Task: estimate the PBEsol on HSE06 geometries result for cadmium incorporated on the tin sublattice in rutile tin dioxide (P42/mnm) (charge 0, spin 1, about D2h symmetry, nucleus: Sn with 6 O at 2.06 Å, 7.07 Å from the atom with the most spin, mean of 2 alike) (remark: the isotropic part lacks core polarization).
Answer: isotropic ¹¹⁹Sn hyperfine coupling a 3.57 MHz and axial ¹¹⁹Sn hyperfine coupling b (A∥ = a + 2b) -1.94 MHz